{"compound": "amorphous indium gallium zinc oxide with an atomic ratio of In:Ga:Zn = 2:3:1", "system": "O atom (bonded to 1 In and 2 Ga; 3.26 Å from the defect) at an O vacancy (charge +2; the missing O was bonded to 2 In, 1 Ga and 1 Zn; nearest metals In at 2.0 Å, Zn at 2.0 Å, In at 2.4 Å, Ga at 2.6 Å and Ga at 3.6 Å)", "method": "HSE06 on r²SCAN geometries", "remark": "such values missed their lab check; a learned potential made the glass; the sign means little, as η is near 1", "¹⁷O quadrupole coupling constant (C_Q) [MHz]": 3.16}
{"compound": "amorphous In-Zn oxide (In:Zn = 1:1)", "system": "O atom (bonded to 2 In and 2 Zn; 3.90 Å from the defect) at interstitial H (charge -1; as a hydroxyl; nearest metals In at 2.6 Å, Zn at 2.6 Å, In at 2.6 Å, In at 2.9 Å and Zn at 2.9 Å)", "method": "LAK on r²SCAN geometries", "remark": "such values missed their lab check; a learned potential made the glass; metals trap two of the electrons, and in HSE06 such forms are almost never as stable as charge +1; includes a lasting rearrangement of the glass; the sign means little, as η is near 1", "¹⁷O quadrupole coupling constant (C_Q) [MHz]": -3.07}
{"compound": "amorphous Ga-Zn-O with Ga:Zn = 1:2", "system": "O atom (bonded to 1 Ga and 3 Zn; 2.54 Å from the defect) at an O vacancy (charge +2; the missing O was bonded to 1 Ga and 2 Zn; nearest metals Zn at 2.3 Å, Zn at 2.6 Å, Ga at 2.9 Å, Zn at 3.1 Å and Zn at 3.1 Å)", "method": "HSE06 on r²SCAN geometries", "remark": "such values missed their lab check; a learned potential made the glass", "¹⁷O quadrupole coupling constant (C_Q) [MHz]": -3.33}
{"compound": "non-crystalline InGaZnO4 formed by cooling at 270 kelvin per picosecond", "system": "O atom (bonded to 3 In; 2.24 Å from the defect) at an O vacancy with one H 4.0 Å away (charge -1; as H on metal; the missing O was bonded to 2 In and 1 Ga; the metals nearest to the vacant site are Zn at 1.7 Å, In at 2.0 Å, In at 2.5 Å, Zn at 3.0 Å and Ga at 3.5 Å)", "method": "r²SCAN", "remark": "such values missed their lab check; a learned potential made the glass; it may ionize in a larger cell; metals trap two of the electrons, and in HSE06 such forms are almost never as stable as charge +1", "¹⁷O quadrupole coupling constant (C_Q) [MHz]": 5.59, "asymmetry η_Q of the quadrupole coupling tensor": 0.25}
{"compound": "amorphous In-Zn-O with In:Zn = 2:1", "system": "O atom (bonded to 2 In and 1 Zn; to 3 In and 1 Zn without the defect; 1.60 Å from the defect) at an O vacancy (charge +2; the missing O was bonded to 3 In and 1 Zn; nearest metals In at 2.3 Å, In at 2.5 Å, In at 2.6 Å, In at 2.8 Å and Zn at 2.9 Å)", "method": "HSE06 on r²SCAN geometries", "remark": "such values missed their lab check; a learned potential made the glass; includes a lasting rearrangement of the glass", "¹⁷O quadrupole coupling constant (C_Q) [MHz]": -4.92}
{"compound": "amorphous In-Ga-O with In:Ga = 3:1", "system": "O atom (bonded to 4 In; to 3 In without the defect; 2.50 Å from the defect) at an O vacancy holding one H (charge -1; as H on metal; the missing O was bonded to 4 In; nearest metals In at 2.0 Å, In at 2.3 Å, In at 2.3 Å, In at 2.3 Å and In at 3.6 Å)", "method": "r²SCAN", "remark": "such values missed their lab check; a learned potential made the glass; it may ionize in a larger cell; metals trap two of the electrons, and in HSE06 such forms are almost never as stable as charge +1", "¹⁷O quadrupole coupling constant (C_Q) [MHz]": -1.94, "asymmetry η_Q of the quadrupole coupling tensor": 0.76}
{"compound": "amorphous In-Zn oxide (In:Zn = 1:2)", "system": "O atom (bonded to 1 In and 4 Zn; 3.00 Å from the defect) at interstitial H (charge -1; as H on metal; nearest metals Zn at 1.9 Å, In at 1.9 Å, Zn at 1.9 Å, Zn at 3.2 Å and Zn at 3.2 Å)", "method": "r²SCAN", "remark": "such values missed their lab check; a learned potential made the glass; usually not the lowest form at this charge; includes a lasting rearrangement of the glass", "¹⁷O quadrupole coupling constant (C_Q) [MHz]": -1.53, "asymmetry η_Q of the quadrupole coupling tensor": 0.79}
{"compound": "amorphous In-Ga-Zn oxide (In:Ga:Zn = 1:2:1)", "system": "O atom (bonded to 2 Ga and 1 Zn at 1.87 to 1.96 Å), defect-free, quenched sample 7", "method": "HSE06 on r²SCAN geometries", "remark": "such values missed their lab check; a learned potential made the glass; the sign means little, as η is near 1", "¹⁷O quadrupole coupling constant (C_Q) [MHz]": 5.34}
{"compound": "amorphous Ga-Zn oxide (Ga:Zn = 5:1)", "system": "O atom (bonded to 3 Ga at 1.86 to 1.94 Å), defect-free, quenched sample 5", "method": "r²SCAN", "remark": "such values missed their lab check; a learned potential made the glass", "¹⁷O quadrupole coupling constant (C_Q) [MHz]": 5.23, "asymmetry η_Q of the quadrupole coupling tensor": 0.82}
{"compound": "amorphous In-Ga-Zn oxide (In:Ga:Zn = 4:1:1)", "system": "O atom (bonded to 1 In, 1 Ga and 1 Zn; 2.75 Å from the defect) at an O vacancy holding one H (charge -1; as H on metal; the missing O was bonded to 2 In, 1 Ga and 1 Zn; nearest metals Zn at 2.0 Å, In at 2.2 Å, In at 2.3 Å, Ga at 2.5 Å and Ga at 3.3 Å)", "method": "r²SCAN", "remark": "such values missed their lab check; a learned potential made the glass; it may ionize in a larger cell; metals trap two of the electrons, and in HSE06 such forms are almost never as stable as charge +1", "¹⁷O quadrupole coupling constant (C_Q) [MHz]": 5.87, "asymmetry η_Q of the quadrupole coupling tensor": 0.37}
{"compound": "amorphous In-Ga-Zn oxide (In:Ga:Zn = 1:1:2)", "system": "O atom (bonded to 2 In and 2 Zn; 3.82 Å from the defect) at an O vacancy (charge 0; the missing O was bonded to 1 In and 2 Zn; nearest metals Zn at 1.6 Å, Zn at 1.6 Å, In at 2.1 Å, Zn at 2.8 Å and In at 3.0 Å)", "method": "LAK on r²SCAN geometries", "remark": "such values missed their lab check; a learned potential made the glass", "¹⁷O quadrupole coupling constant (C_Q) [MHz]": 2.17}
{"compound": "amorphous indium gallium zinc oxide with an atomic ratio of In:Ga:Zn = 5:1:6", "system": "O atom (bonded to 1 In and 3 Zn; 3.86 Å from the defect) at an O vacancy with one H 2.7 Å away (charge -1; as H on metal; the missing O was bonded to 1 In and 3 Zn; the metals nearest to the vacant site are Zn at 1.6 Å, Zn at 1.8 Å, In at 2.0 Å, Zn at 2.2 Å and Zn at 3.1 Å)", "method": "r²SCAN", "remark": "such values missed their lab check; a learned potential made the glass; it may ionize in a larger cell; metals trap two of the electrons, and in HSE06 such forms are almost never as stable as charge +1", "¹⁷O quadrupole coupling constant (C_Q) [MHz]": 1.58, "asymmetry η_Q of the quadrupole coupling tensor": 0.26}
{"compound": "amorphous Ga-Zn-O with Ga:Zn = 1:1", "system": "O atom (bonded to 2 Ga and 1 Zn; 3.55 Å from the defect) at an O vacancy (charge +2; the missing O was bonded to 1 Ga and 3 Zn; nearest metals Ga at 2.1 Å, Zn at 2.7 Å, Zn at 2.8 Å, Zn at 2.9 Å and Ga at 3.2 Å)", "method": "r²SCAN", "remark": "such values missed their lab check; a learned potential made the glass; includes a lasting rearrangement of the glass", "¹⁷O quadrupole coupling constant (C_Q) [MHz]": 5.72, "asymmetry η_Q of the quadrupole coupling tensor": 0.64}
{"compound": "amorphous indium gallium zinc oxide with an atomic ratio of In:Ga:Zn = 2:1:3", "system": "O atom (of a hydroxyl; neighbours Zn at 2.06 Å (which has 4 O), Zn at 2.07 Å (4 O), In at 2.27 Å (5 O); H at 0.967 Å; 0.97 Å from the defect) at an O vacancy holding two H (charge +2; as one H on metal and a hydroxyl; the missing O was bonded to 3 In and 1 Zn; nearest metals In at 2.1 Å, In at 2.1 Å, Zn at 2.5 Å, In at 2.6 Å and Zn at 3.2 Å)", "method": "r²SCAN", "remark": "such values missed their lab check; a learned potential made the glass", "¹⁷O quadrupole coupling constant (C_Q) [MHz]": -7.15, "asymmetry η_Q of the quadrupole coupling tensor": 0.15}
{"compound": "amorphous indium gallium zinc oxide with an atomic ratio of In:Ga:Zn = 2:1:2", "system": "O atom (bonded to 2 Ga and 2 Zn; 2.88 Å from the defect) at an O vacancy holding one H (charge +1; as H on metal; the missing O was bonded to 1 In, 1 Ga and 1 Zn; nearest metals Ga at 1.9 Å, Zn at 2.2 Å, Zn at 2.7 Å, In at 3.0 Å and Ga at 3.7 Å)", "method": "r²SCAN", "remark": "such values missed their lab check; a learned potential made the glass", "¹⁷O quadrupole coupling constant (C_Q) [MHz]": -3.53, "asymmetry η_Q of the quadrupole coupling tensor": 0.46}
{"compound": "amorphous indium gallium zinc oxide with an atomic ratio of In:Ga:Zn = 10:1:1", "system": "O atom (bonded to 2 In, 1 Ga and 1 Zn; 3.01 Å from the defect) at an O vacancy holding one H (charge +1; as H on metal; the missing O was bonded to 2 In and 1 Ga; nearest metals Ga at 2.0 Å, In at 2.3 Å, In at 2.7 Å, Zn at 3.7 Å and Ga at 3.8 Å)", "method": "LAK on r²SCAN geometries", "remark": "such values missed their lab check; a learned potential made the glass", "¹⁷O quadrupole coupling constant (C_Q) [MHz]": -2.58}